crystal; space group; system; functional; remark; result
HfSn2; P6222; r2SCAN structure; LAK; -; "ρ₀λ product along a (constant mean free path approximation) 15.0 ×10⁻¹⁶ Ω m²; ρλ along the c axis at constant λ 19.3 ×10⁻¹⁶ Ω m²; resistivity scaling figure of merit ρλ (constant-λ approximation, from orientation-averaged σ) 16.2 ×10⁻¹⁶ Ω m²"
B19′ ZrCu; -; r2SCAN-relaxed structure, a < b < c; LAK; the lattice has imaginary phonons at 295 K in one or more functionals; resistivity scaling figure of merit ρλ (constant-λ approximation, from orientation-averaged σ) 15.5 ×10⁻¹⁶ Ω m²
L12 Pt3Zn; Pm-3m; r2SCAN structure; HSE; -; ρ₀λ product (constant mean free path approximation) 7.52 ×10⁻¹⁶ Ω m²
Mg₂Ru₅B₄; Pbam; r2SCAN-relaxed structure, c < a < b; LAK; -; "ρ₀λ product along a (constant mean free path approximation) 31.7 ×10⁻¹⁶ Ω m²; b-axis ρ₀λ figure of merit in the constant-mean-free-path approximation 18.7 ×10⁻¹⁶ Ω m²; ρλ along the c axis at constant λ 12.1 ×10⁻¹⁶ Ω m²; resistivity scaling figure of merit ρλ (constant-λ approximation, from orientation-averaged σ) 17.9 ×10⁻¹⁶ Ω m²"
BaAg₂As₂; I4/mmm; geometry optimized at the r²SCAN level; r²SCAN; -; "ρ₀λ product along a (constant mean free path approximation) 50.9 ×10⁻¹⁶ Ω m²; ρλ along the c axis at constant λ 26.5 ×10⁻¹⁶ Ω m²; resistivity scaling figure of merit ρλ (constant-λ approximation, from orientation-averaged σ) 39.0 ×10⁻¹⁶ Ω m²"
HfBeSi; P6₃/mmc; geometry optimized at the r²SCAN level; HSE; -; "ρ₀λ product along a (constant mean free path approximation) 44.0 ×10⁻¹⁶ Ω m²; ρλ along the c axis at constant λ 42.3 ×10⁻¹⁶ Ω m²; resistivity scaling figure of merit ρλ (constant-λ approximation, from orientation-averaged σ) 43.4 ×10⁻¹⁶ Ω m²"
Li₂AuTl; F4̄3m; geometry optimized at the r²SCAN level; r²SCAN + SOC; the lattice has imaginary phonons at 295 K in one or more functionals; ρ₀λ product (constant mean free path approximation) 10.9 ×10⁻¹⁶ Ω m²
ε-NiIn; P6/mmm; -; GGA-PBEsol; not checked against measurements; "ρ₀λ product along a (constant mean free path approximation) 30.3 ×10⁻¹⁶ Ω m²; ρλ along the c axis at constant λ 6.04 ×10⁻¹⁶ Ω m²; product of bulk resistivity and electron mean free path, averaged over current directions, with constant mean free path 12.9 ×10⁻¹⁶ Ω m²"
LaIr₂As₂; P4/nmm; geometry optimized at the r²SCAN level; HSE; -; "ρ₀λ product along a (constant mean free path approximation) 17.8 ×10⁻¹⁶ Ω m²; ρλ along the c axis at constant λ 36.1 ×10⁻¹⁶ Ω m²; resistivity scaling figure of merit ρλ (constant-λ approximation, from orientation-averaged σ) 21.5 ×10⁻¹⁶ Ω m²"
CsCl-type AuCd; -; -; RPBE; "not checked against measurements; the lattice has imaginary phonons at 295 K in one or more functionals"; ρ₀λ product (constant mean free path approximation) 9.56 ×10⁻¹⁶ Ω m²
β-ZrNiH; Cmcm; r2SCAN-optimized geometry with lattice parameters a < c < b; GGA-PBEsol; -; "ρ₀λ product along a (constant mean free path approximation) 7.15 ×10⁻¹⁶ Ω m²; b-axis ρ₀λ figure of merit in the constant-mean-free-path approximation 29.9 ×10⁻¹⁶ Ω m²; ρλ along the c axis at constant λ 8.75 ×10⁻¹⁶ Ω m²; resistivity scaling figure of merit ρλ (constant-λ approximation, from orientation-averaged σ) 10.4 ×10⁻¹⁶ Ω m²"
Ti₃AlC₂ MAX phase; -; -; GGA-PBEsol; not checked against measurements; "ρ₀λ product along a (constant mean free path approximation) 14.4 ×10⁻¹⁶ Ω m²; ρλ along the c axis at constant λ 60.7 ×10⁻¹⁶ Ω m²; product of bulk resistivity and electron mean free path, averaged over current directions, with constant mean free path 19.3 ×10⁻¹⁶ Ω m²"
Pb₂P₃O₁₀; Cm; r2SCAN-relaxed structure, c < a < b; LAK; -; resistivity scaling figure of merit ρλ (constant-λ approximation, from orientation-averaged σ) 43.5 ×10⁻¹⁶ Ω m²
A15 Mo₃Ir; -; -; RPBE; "not checked against measurements; the phonons aren't converged; the lattice has imaginary phonons at 295 K in one or more functionals"; ρ₀λ product (constant mean free path approximation) 8.64 ×10⁻¹⁶ Ω m²
SrPd₄B; Pnma; DFT-r2SCAN optimised structure, b_0 < a_0 < c_0; GGA-PBEsol; -; "ρ₀λ product along a (constant mean free path approximation) 15.6 ×10⁻¹⁶ Ω m²; b-axis ρ₀λ figure of merit in the constant-mean-free-path approximation 27.9 ×10⁻¹⁶ Ω m²; ρλ along the c axis at constant λ 40.5 ×10⁻¹⁶ Ω m²; resistivity scaling figure of merit ρλ (constant-λ approximation, from orientation-averaged σ) 24.1 ×10⁻¹⁶ Ω m²"
Y₂RhSi₃; P6₃/mmc; geometry optimized at the r²SCAN level; GGA-PBEsol; -; "ρ₀λ product along a (constant mean free path approximation) 32.7 ×10⁻¹⁶ Ω m²; ρλ along the c axis at constant λ 27.4 ×10⁻¹⁶ Ω m²; resistivity scaling figure of merit ρλ (constant-λ approximation, from orientation-averaged σ) 30.7 ×10⁻¹⁶ Ω m²"
Hf2Rh; Fd-3m; r2SCAN structure; HSE; -; ρ₀λ product (constant mean free path approximation) 22.5 ×10⁻¹⁶ Ω m²
Cu5As2; Ibam; r2SCAN structure, axes c < a < b; HSE; -; "ρ₀λ product along a (constant mean free path approximation) 14.2 ×10⁻¹⁶ Ω m²; b-axis ρ₀λ figure of merit in the constant-mean-free-path approximation 16.2 ×10⁻¹⁶ Ω m²; ρλ along the c axis at constant λ 14.6 ×10⁻¹⁶ Ω m²; resistivity scaling figure of merit ρλ (constant-λ approximation, from orientation-averaged σ) 15.0 ×10⁻¹⁶ Ω m²"
Sc4BCl6; Pbam; r2SCAN structure, axes c < a < b; GGA-PBEsol; -; "ρ₀λ product along a (constant mean free path approximation) 209 ×10⁻¹⁶ Ω m²; b-axis ρ₀λ figure of merit in the constant-mean-free-path approximation 195 ×10⁻¹⁶ Ω m²; ρλ along the c axis at constant λ 20.6 ×10⁻¹⁶ Ω m²; resistivity scaling figure of merit ρλ (constant-λ approximation, from orientation-averaged σ) 51.4 ×10⁻¹⁶ Ω m²"
NiAs-type IrSn; P63/mmc; -; TASK; not checked against measurements; "ρ₀λ product along a (constant mean free path approximation) 9.97 ×10⁻¹⁶ Ω m²; ρλ along the c axis at constant λ 14.7 ×10⁻¹⁶ Ω m²; product of bulk resistivity and electron mean free path, averaged over current directions, with constant mean free path 11.2 ×10⁻¹⁶ Ω m²"
Pd₅In₃; Pbam; r2SCAN-relaxed structure, c < a < b; LAK; -; "ρ₀λ product along a (constant mean free path approximation) 16.7 ×10⁻¹⁶ Ω m²; b-axis ρ₀λ figure of merit in the constant-mean-free-path approximation 16.0 ×10⁻¹⁶ Ω m²; ρλ along the c axis at constant λ 13.8 ×10⁻¹⁶ Ω m²; resistivity scaling figure of merit ρλ (constant-λ approximation, from orientation-averaged σ) 15.4 ×10⁻¹⁶ Ω m²"
V; Im-3m; r2SCAN structure; LAK; -; ρ₀λ product (constant mean free path approximation) 3.65 ×10⁻¹⁶ Ω m²
Au₂TiAl; Fm3̄m; -; GGA-PBEsol; "not checked against measurements; the lattice has imaginary phonons at 295 K in one or more functionals"; ρ₀λ product (constant mean free path approximation) 12.1 ×10⁻¹⁶ Ω m²
LiMgPdSn; F4̄3m; geometry optimized at the r²SCAN level; GGA-PBEsol; -; ρ₀λ product (constant mean free path approximation) 12.0 ×10⁻¹⁶ Ω m²